a-InGaZnO4, O atom (bonded to 3 In and 1 Zn at 2.06 to 2.20 Å), quenched sample no. 3, free of defects by LAK on r2SCAN geometries (remark: such values missed their lab check; a learned potential made the glass) => ¹⁷O quadrupole coupling C_Q (eQV_zz/h) 1.83 MHz